DFT results

A surface Si atom (bonded to O and Si, and to 2 O of the adsorbate; 0.4 Å below the adsorbate-free surface's top heavy atom) beside reacted RuO4 (split into O2Ru (on Si) and 2 × O (on Si)) on Si(100)-2×1 surface saturated with H–Si–Si–OH dimers, all oriented the same way within a row (surface concentration Γ = 0.85 nm⁻²) was studied in r²SCAN on r²SCAN+rVV10 geometries (remark: other products may be lower), where its Bader charge of Si (ground state) equals 2.39 e and its Bader charge of Si (with the core hole, counting its charge) equals 2.11 e.